DFT results

DFT (r2SCAN) gives Y3RhCu3 in C2/m a bare Drude plasma energy of 3.19 eV, a smallest principal Drude plasma energy ħω_p of 2.49 eV, a position of the lowest plasmon resonance of 12.62 eV, a −ε′/ε″ (633 nm) of 0.25, a solar absorptance at zero transmittance of 40 % and a VLT (10 nm film) of 29 %.

DFT (r2SCAN) predicts that WRh5Zn4 in P4/mmm has a bare Drude plasma energy of 6.08 eV, a smallest principal Drude plasma energy ħω_p of 4.77 eV, a position of the lowest plasmon resonance of 20.19 eV, a −ε′/ε″ (633 nm) of 0.23, a solar absorptance at zero transmittance of 36 % and a VLT (10 nm film) of 25 %.

DFT (r2SCAN) gives Ca2Zn2Sn3 in Cmcm a bare Drude plasma energy of 3.13 eV, a smallest principal Drude plasma energy ħω_p of 1.98 eV, a position of the lowest plasmon resonance of 12.86 eV, a solar absorptance at zero transmittance of 41 %, a VLT (10 nm film) of 18 % and an energy width ΔE of the hyperbolic window of 0.00 eV.

DFT (r2SCAN) gives Sc3Pd12Cu in P4/mmm a bare Drude plasma energy of 3.90 eV, a smallest principal Drude plasma energy ħω_p of 3.12 eV, a position of the lowest plasmon resonance of 8.94 eV, a solar absorptance at zero transmittance of 42 %, a VLT (10 nm film) of 14 % and an energy width ΔE of the hyperbolic window of 0.00 eV.